{"compound": "CuMgO2", "space_group": "P4/mmm", "method": "r2SCAN+rVV10", "net magnetization [Bohr magnetons per atom]": 0.00}
{"compound": "CsRbV2F6", "space_group": "P-6m2", "method": "DFT-r2SCAN", "net magnetization [Bohr magnetons per atom]": 0.00}
{"compound": "PtSnS", "space_group": "Pca21", "method": "DFT-r2SCAN", "net magnetization [Bohr magnetons per atom]": 0.00}
{"compound": "LuNi2Ge2", "space_group": "I4/mmm", "method": "DFT-r2SCAN", "net magnetization [Bohr magnetons per atom]": 0.00}